Y2GaVO7 in Cm was studied in PBEsol, where its cell volume per atom equals 14.2 Å3/atom.
CrMnPGe in No. 156 was studied in PET-OMat-S (machine-learned potential) (remark: not the ground state), where its bulk elastic modulus equals 114 GPa.
Within PBEsol, Sr2BiNbO6 in Pmm2 is found to have a density of 5.717 g/cm3, an average nearest-neighbor distance of 2.084 Å, a lattice parameter along the a axis of 3.977 Å, a unit-cell edge length b of 7.819 Å, a c-axis length of 5.353 Å and a mean distance between the strontium site and the 8 closest atoms of 2.758 Å.
Within rVV10, ordered MoS0.5Se0.75Te0.75 in No. 156 is found to have a single-crystal elastic constant C44 of 14.38 GPa and a Voigt-Reuss-Hill Poisson ratio ν_VRH of 0.248.
ordered Al0.5In0.5GaO3 in No. 164 was studied in PBEsol (remark: without LO-TO splitting), where its ω_max(Γ) equals 676 1/cm.
Ba3BPO3 in No. 194 (-1% biaxial strain in the (0001) plane) was studied in PBE, where its calculated bandgap energy equals 1.64 eV.
Within PBE, PbMgCdSn2S5 in No. 38 is found to have a density of states within about 0.4 eV of the Fermi energy of 0.065 states/eV per atom and a relative energy vs. the I4mm ordering with 40% heteroatomic pairs of -0.050 meV atom⁻¹.
intermetallic Co2NiPt3 in No. 164 was studied in LDA (VWN), where its density of states within about 0.2 eV of the Fermi energy equals 1.678 states/eV per atom, its DOS spin polarization near EF equals -62.62 % and its largest atomic spin magnetic moment equals 1.935 μ_B.